Calculated properties

- Ta9B16N25 (space group P3): DFT-r2SCAN magnetic moment per atom 0.0 μB per atom
- Cu₃GaO₆ (space group P2₁/c): DFT-r2SCAN mean atomic volume 11 Å³ per atom
- Hf₆Nb₂Mn₁₁ (space group R-3m): DFT-r2SCAN formation enthalpy -0.1 eV per atom
- ScWAs₃ (space group P1): r²SCAN+rVV10 mean atomic volume 19 Å³ per atom